First-principles data

indium gallium sulfide (In2GaS4) in No. 156 was studied in r²SCAN+D3(BJ), where its cell volume per atom equals 23.8 Å3/atom.
Within PET-OMAD-S (machine-learned potential), ordered Zr0.5Ti0.5Si in No. 26 (+1% [001] uniaxial strain) is found to have a cell volume per atom of 16.1 Å3/atom.
Ge4S5TeSe2 in Cm was studied in r²SCAN, where its cell volume per atom equals 21.7 Å3/atom.
AsBrNaY in No. 160 (under an applied pressure of 2 GPa) was studied in PBE, where its cell volume per atom equals 26.2 Å3/atom.